Simulation summary

Within r2SCAN on r2SCAN+rVV10 geometries, one HCl molecule in normal-density SiO2 continuous random network generated by bond switching (at one cell's bottleneck, in a ring of 7 Si and 7 O atoms, centred 2.13 Å from the nearest atom of the undisturbed glass, closest contact H to O 1.65 Å) (remark: not checked against measurements; the glass is a bond-switching model) is found to have an activation energy of permeability (peak of the lowest-barrier path across the glass, gas-phase reference) of 1.67 eV and an E_a for diffusion (highest transition state on the easiest route through the glass vs. the most stable site) of 1.88 eV.

Mn_Mg in rock-salt MgO (charge 0, spin 5/2, about Oh symmetry, nucleus: O with 5 Mg at 2.06 to 2.11 Å and 1 Mn at 2.16 Å, 2.16 Å from the atom with the most spin, mean of 6 alike) was studied in HSE06, where its Fermi contact hyperfine coupling a_iso of ¹⁷O equals -8.30 MHz, its ¹⁷O dipolar hyperfine coupling T (A∥ = a_iso + 2T) equals -1.16 MHz, its ¹⁷O quadrupole coupling constant equals -0.29 MHz, its quadrupolar asymmetry parameter η_Q equals 0.00, its spin-up minus spin-down electron count in the atom's Voronoi cell equals 0.062 electrons and its N_s↑ − N_s↓ in the atom's PAW sphere equals 0.005 electrons.

Within HSE06 ΔSCF, a Si atom (bonded to 4 Si at 2.35 to 2.37 Å; 5.6 Å from the defect's centre; 8.6 Å into the Si from the other interface) at interstitial H (charge -1; 7.4 Å into the Si from the interface) in a stack of Al2O3 on Si(001) (remark: atoms' shifts narrowly missed their lab check; one small model of the interface; the frozen core made Si's shifts 12% too large in test molecules) is found to have a Si 2p core-level binding-energy shift ΔE_B from the average peak position inside the pristine silicon of -0.35 eV.

Within r²SCAN, diffusion of interstitial Cd in TaB2 in P6/mmm, no. 191 (remark: not checked against measurements; the ideal crystal is unstable in this method) is found to have a barrier to migration parallel to the (001) plane of 2.75 eV, an upper bound on the migration barrier for three-dimensional diffusion of 4.86 eV, a dissolution energy of Cd at the rate-limiting saddle point (reference: bulk cadmium) of 14.17 eV, a true interstitial energy above the ground-state configuration on a host lattice site of 2.36 eV and an E_m for the direct interstitial mechanism, solute never residing on a host site of 2.55 eV.

Diffusion of interstitial C in NbSi2 in P6222, no. 180 (along [001], the slowest diffusion direction) was studied in PBEsol + harmonic transition-state theory on rescaled r2SCAN geometries and vibrations (remark: not checked against measurements), where its log₁₀[D(100 °C)/(m² s⁻¹)] equals -21.8, its log₁₀[D(400 °C)/(m² s⁻¹)] equals -15.0, its log₁₀[D(800 °C)/(m² s⁻¹)] equals -11.7, its Arrhenius activation energy E_a of diffusion at 400 °C equals 1.15 eV and its log10 D_0 (D_0 in m²/s, T = 400 °C) equals -6.4.

Within PBEsol, P substituting for Al at the Σ5 (210)[001] symmetric tilt grain boundary in CsCl-type NiAl (one solute atom per 0.73 nm²) (remark: not checked against measurements) is found to have a solute-induced change in the work of separation per solute atom in the Rice-Wang model, lowest-energy site on either fracture surface (negative = embrittling) of -0.85 eV.

Within harmonic transition-state theory on RPBE//rev-vdW-DF2, the loss of one O atom from adsorbed MoO2I2 to the Mo(110) surface, leaving MoOI2* and O*, at a NH precoverage of 10.7 per nm² (1.12 nm² surface supercell) (remark: the layer rearranges into a higher form than its reference, and a lower one may exist; the saddle has no imaginary mode on a rigid slab; may be too fast, as any rise to the separated fragments isn't counted) is found to have a log10 of the rate constant of the forward reaction in s⁻¹ at 200 °C of 7.9, a log10 of the rate constant of the forward reaction in s⁻¹ at 300 °C of 8.7 and a log10 of the rate constant of the forward reaction in s⁻¹ at 400 °C of 9.2.

solid Bi(C8H18PS2)3 (C8H18PS2 has SMILES CC(C)CP(=S)([S-])CC(C)C) (molecular crystal, space group P21/c, Z = 4 in the primitive cell) was studied in rev-vdW-DF2 (remark: this method missed its lab check on differences between like compounds; this functional's sublimation energies depend on the pseudopotentials), where its energy of sublimation in the static-lattice approximation equals 202.4 kJ/mol, its heat of sublimation at 298 K (approximated as static energy − 2RT) equals 197.4 kJ/mol, its cohesive energy of the crystal relative to unrelaxed molecules equals 222.9 kJ/mol and its energy of the gas-phase optimised molecule relative to the isolated molecule in its crystal conformation equals -20.5 kJ/mol.

Within LAK with a full core hole on r2SCAN geometries, an O atom (neighbours Ga at 1.89 Å (which has 3 O), Zn at 1.98 Å (4 O), In at 2.09 Å (5 O); 2.6 Å from the defect) at an O vacancy (charge 0; the missing O was bonded to 2 In and 1 Ga; nearest metals Ga at 1.6 Å, In at 1.7 Å, In at 2.2 Å, Zn at 3.8 Å and In at 3.9 Å) in a-In–Ga–Zn–O with cation ratio In:Ga:Zn = 2:1:1 (remark: such values missed their lab check; a learned potential made the glass) is found to have a defect-induced shift of the same atom's O K-edge onset of -0.94 eV and an O K-edge XAS centroid shift vs. the same atom in the defect-free structure of -0.07 eV.

the elementary step HCOOH* + * → COOH* + H* on Rh(100) was studied in rev-vdW-DF2, where its r(C···H) of the scissile bond in the transition structure equals 1.32 Å, its magnitude of the TS imaginary frequency with the slab atoms held fixed equals 98 cm⁻¹, its net charge on the adsorbate at the saddle point (Bader partitioning) equals -0.49 e and its ZPE correction to the forward barrier equals -0.12 eV.

Within r2SCAN+rVV10, a 3-atom molybdenum nucleus on the clean IrO2(110) surface (lowest-energy 2D structure, lying flat) (remark: may include a change of the surface itself; the thin slab distorts) is found to have a shortest intracluster Mo–Mo distance of 2.24 Å, a minimum distance to surface O atoms of 1.96 Å, a net Bader charge of the cluster of 3.21 e, a Hirshfeld net spin population N↑ − N↓ of the cluster of 0.9 μ_B and an E_adh, frozen free-cluster reference (positive = bound) of 12.98 eV.

Si_Ga in ordered Ga0.25Al0.75P in P-43m, no. 215 (ordered structure, atoms exchanged with the bulk elements) was studied in rev-vdW-DF2 with HSE06 band edges (remark: not checked against measurements), where its ΔH_f (E_F = E_VBM + E_g/2) equals 0.55 eV and its thermodynamically stable charge state at E_F = E_VBM + E_g/2 equals 1 e.

Within rev-vdW-DF2, atomic C adsorbed on Al-terminated γ-TiAl(110) precovered with 15.3 Al per nm² (1.37 nm² surface supercell) is found to have an adsorbate net charge from Bader charge analysis of -2.96 e, a ΔΦ_ads of 0.01 eV and a highest harmonic vibrational frequency of the adsorbate of 537 cm⁻¹.

the decomposition of CH3CH2I* to C2H5* + I* over Ru(0001) in the presence of coadsorbed cyclopentadienyl (Cp) at 1.9 nm⁻² (1.59 nm² surface supercell) was studied in optB88-vdW//rev-vdW-DF2 (remark: the same calculation in rev-vdW-DF2 missed its lab check on clean surfaces' barriers; any barrier to entering the layer is left out; further bonds break past the saddle), where its transition-state energy relative to the gas-phase reactant equals -1.15 eV.

the aqueous cleavage of the Si-Sb bond of SiH2(OH)-SbH2 (a cluster model of antimony-doped silicon) by water (helped by NH3) (associative pathway, 3 additional explicit waters, etchant concentration 1 mol/L) was studied in ωB97M-V/C-PCM//B3LYP-D4 (remark: this method missed its lab check), where its Gibbs free energy of association of the separated reactants into the reactant complex at 25 °C equals 18.2 kJ/mol, its activation free energy ΔG‡ from the isolated reactants to TS1 at 25 °C (H transfer with formation of the Si-O bond) equals 49.1 kJ/mol, its relative free energy ΔG of the adduct IM1 at 25 °C (separated reactants taken as zero) equals 41.2 kJ/mol, its ΔG‡(TS2) with respect to the separated reactants for Si–Sb bond scission at 25 °C equals 49.6 kJ/mol, its second-intermediate free energy referenced to the free reactants (bond broken, entering group bonded to the centre, 25 °C) equals -19.7 kJ/mol and its ΔG(TS3, H transfer) vs. separated reactants at 25 °C equals 11.2 kJ/mol.

Co_Ti in anatase TiO2 in I41/amd, no. 141 (spin state with total moment 3 μB for defect charge +2 and 2 μB for defect charge +1, metastable form of the defect at charge +2) was studied in HISS (remark: the same atoms are lower as another defect; such values missed their lab check), where its 0 K emission peak width (FWHM) for capture of a CBM electron by the +2 charge state equals 0.57 eV.

Within binary-encounter-Bethe (BEB) theory on Hartree-Fock orbitals with an ωB97M-V threshold, gaseous ScCl3(thf) (name: trichloro(tetrahydrofuran)scandium) (remark: not checked against measurements) is found to have a peak electron-impact TICS of 22.6 Å² and a position of the maximum in the electron ionisation cross-section of 76 eV.

Within PBEsol ΔSCF on r2SCAN geometries, F on O's site next to N on O's site in HfSiO4 in I41/amd (charge 0, atom: F with 1 Si at 1.72 Å and 2 Hf at 2.20 to 2.60 Å, part of the defect) (remark: such values missed their lab check, which had only other elements) is found to have a F 1s core-level shift with respect to F_O in the +1 charge state of -0.91 eV.

La_Al in Ti2AlN in P63/mmc, no. 194 was studied in r²SCAN, where its Bader charge on La equals -0.15 e, its La magnetic moment equals 0 μ_B, its relaxation volume ΔV_rel equals 11.5 Å3, its minimum La-Ti distance equals 2.86 Å and its minimum La-Al distance equals 3.11 Å.

the breaking of the In-P bond in a cluster model of InP, In(OH)2(H2O)-PH2, on reaction with HF in the aqueous phase (2 additional explicit H₂O, etchant at 1 mol L⁻¹, path starting with binding of the new group at the metal center) was studied in LC-ωPBE-D3(BJ)/SMD//B3LYP-D4 (remark: this method missed its lab check; includes the metal's uptake of water; the metal may hold too few waters), where its Gibbs free energy of association of the separated reactants into the reactant complex at 25 °C equals -14.0 kJ/mol, its Gibbs free energy change from the isolated reactants to the first transition state, which involves hydrogen transfer, at 25 °C equals 51.5 kJ/mol, its Gibbs energy of the first intermediate relative to the separated reactants, with the bond whole and no new group other than water on the metal, 25 °C equals 15.2 kJ/mol, its ΔG(TS2) relative to separated reactants at 25 °C, In–F forms and In–O breaks equals 41.7 kJ/mol, its Gibbs free energy change at 25 °C from the separated reactants to the second intermediate, with the bond intact and a new non-water ligand on the metal center equals 1.3 kJ/mol and its free energy at 25 °C of the third activated complex (cleavage of the In-P bond) with the separated reactants taken as zero equals 9.8 kJ/mol.

Within r²SCAN, an O atom (bonded to 2 In, 1 Ga and 1 Zn; 2.52 Å from the defect) at an O vacancy holding one H (charge -1; as H on metal; the missing O was bonded to 1 In, 2 Ga and 1 Zn; nearest metals Ga at 1.5 Å, Zn at 1.7 Å, In at 2.4 Å, Ga at 2.5 Å and Ga at 2.9 Å) in InGaZnO4 with an amorphous structure (remark: not checked against measurements; a learned potential made the glass; it may ionize in a larger cell; metals trap two of the electrons, and in HSE06 such forms are almost never as stable as charge +1; without the cell's charged background, about 0.2 eV higher per unit of positive charge; with the core hole its sign may differ) is found to have an O 1s binding energy shift without final-state effects, relative to the O average in the defect-free film of 0.09 eV and an O 1s binding energy shift in the initial-state approximation, relative to the same atom without the defect of 0.29 eV.

the aqueous oxidation of the Si-Si bond of Si(OH)-Si at a corner of a ten-atom cage cut from silicon and capped with H, as on a (111) face (a cluster model of silicon) by H2O2 with F⁻ (3 more explicit waters, c(etchant) = 1 mol/L, etchant preassembled, oxidation in multiple steps) was studied in ωB97M-V/SMD//B3LYP-D4 (remark: this method missed its lab check), where its gas-phase electronic contribution to the activation free energy at 25 °C equals -58.8 kJ/mol, its contribution of implicit solvation to the free energy of activation at 25 °C equals 85.6 kJ/mol, its ZPE correction to the activation free energy at 25 °C equals -4.4 kJ/mol, its ΔH_therm contribution to ΔG‡(25 °C) equals 2.3 kJ/mol and its entropy term (-TΔS) of the free energy barrier at 25 °C equals 49.5 kJ/mol.

Within r2SCAN molecular dynamics, one impact of a neutral 25 eV Ar atom on p(2×2) asymmetric-dimer model of clean Ge(100) (incident at 0° to the surface normal, trajectory 1.00 Å and 1.57 Å from two Ge atoms at 1.6 Å and 3.0 Å below the top respectively, 0 K slab, depth zero at the host's highest atom and increasing inward) (remark: one trajectory, not a mean) is found to have a potential energy change ΔV at 510.6 fs along the trajectory of 10.26 eV.

the gas-phase protolysis TiBr2Cl2 + HCl → TiBrCl3 + HBr was studied in ωB97M-V//ωB97X-D3(BJ) (remark: this method missed its lab check on activation energies), where its H(TS) − H(separated reactants) at 298 K on the singlet (S = 0) surface equals 59.2 kJ/mol.

Within HSE06, interstitial fluorine near the interface between amorphous Al2O3 and the underlying amorphous InGaZnO4 (d = 6.3 Å into a-InGaZnO4 (interface 2), coordination 2 In for charge +1 and 2 In + 1 Zn for charge -1) (remark: one site in one model) is found to have a net spin moment, q = +1 of 0.00 μ_B, a d(F–In), shortest bond of the F atom, q = +1 of 2.216 Å and an IAO charge of the F atom, charge state +1 of -0.56 e.

The band of the Si-Si stretch of SiH3 bonded to Si (mixed with the motion of the slab's own bonds; one mode per cell) at the reacting site after the step SiH3CH3(g) → SiH3* + CH3* (at the two atoms of one dimer (bare Si and bare Si)) on otherwise H-covered Si(001)-2×1 (2.4 nm² cell) was studied in PBEsol (remark: not checked against measurements; the product may have lower forms; rough, from few k-points), where its infrared band strength per cell, summed over the two in-plane axes equals 2.4 km/mol.

Within r2SCAN ΔSCF on r2SCAN+rVV10 geometries, a C atom (in C8H24N4Ta; bonded to 3 H and N; one of 8 alike) of the adsorbed product of the step O-H* + Ta(NMe2)5 → O-Ta(NMe2)4* + HNMe2 on amorphous HfO2 surface at a coverage of 6.7 OH per nm² (coverage 0.84 × 10¹⁴ cm⁻²) (remark: not checked against measurements; one small patch, and a learned potential made the glass; the product may have lower forms) is found to have a C 1s core-level shift referenced to C with 3 H neighbours and one N neighbour in Ta(NMe2)5 vapour of -0.26 eV, an initial-state part of the C 1s shift (relative to C bonded to 3 H and N in gaseous Ta(NMe2)5) of 0.52 eV and a final-state (screening) part of the C 1s shift (relative to C bonded to 3 H and N in gaseous Ta(NMe2)5) of -0.78 eV.

Within optB88-vdW//rev-vdW-DF2, the reaction SiCl3OC(CH3)(CHC(CH3)(O))* → acac* + SiCl3* on Sc/Si-terminated ScSi(010) (axes c < a < b) (acac: acetylacetonate) (remark: the same calculation in rev-vdW-DF2 missed its lab check; a lower, chelated state may have been missed; the path may rise further; it probably has a faster way to split; only an estimate, as no saddle converged) is found to have a forward activation barrier from the adsorbed reactant of 0.06 eV.

The etch step *TaOF2 + *F → TaOF3(g) (the Ta is an adatom, and takes F from the terrace) on (110) surface of tantalum carrying 7.3 F per nm² on the terrace (surface unit cell of 1.23 nm²) was studied in RPBE//r2SCAN+rVV10 (remark: not checked against measurements), where its ΔE to the separated products equals 1.55 eV, its ΔE_rxn (to adsorbed products) equals 0.52 eV, its energy to desorb the gaseous product equals 1.03 eV, its energy of reaction forming the adsorbed product, lowest-energy structure found equals 0.01 eV and its ΔE_des of the volatile product from its most stable adsorbed configuration located equals 1.55 eV.

Ag_Al in alpha-Al2O3 in R-3c, no. 167 (charge -1, spin 1/2, about C1 symmetry, nucleus: O with 3 Al at 1.77 to 1.89 Å and 1 Ag at 2.10 Å, 2.1 Å from the atom with the most spin) was studied in r2SCAN on HSE06 geometries, where its ¹⁷O quadrupole coupling constant equals 1.97 MHz and its spin-up minus spin-down electron count in the atom's Voronoi cell equals 0.029 electrons.

A C atom (bonded to H and 2 C; C-C 1.37 to 1.43 Å) of intact adsorbed Ru(EtCp)2 on p(2×2) asymmetric-dimer phase of clean Si0.5Ge0.5(100) (coverage 0.82 × 10¹⁴ cm⁻²) was studied in PBEsol ΔSCF on r2SCAN+rVV10 geometries (remark: not checked against measurements; one random arrangement of the alloy; partly dissociated, with a bond stretched by over 18%; less sure, as electrons probably drifted into a level that the hole pulls down), where its core-level C 1s binding-energy shift (relative to C bonded to H, 2 C and Ru in gaseous Ru(EtCp)2, 1.43, 1.43 and 2.18 Å from its heavy neighbours) equals -0.77 eV.

Within r²SCAN, an O atom (bonded to 1 In and 3 Zn; 3.39 Å from the defect) at an O vacancy (charge 0; the missing O was bonded to 2 In and 1 Zn; nearest metals Zn at 1.6 Å, In at 1.7 Å, In at 1.8 Å, In at 3.3 Å and Zn at 3.6 Å) in amorphous ternary oxide containing indium and zinc in a mole ratio of 1 to 2 (remark: such values missed their lab check; a learned potential made the glass) is found to have an oxygen-17 quadrupolar coupling C_Q of 3.13 MHz and a η_Q of 0.83.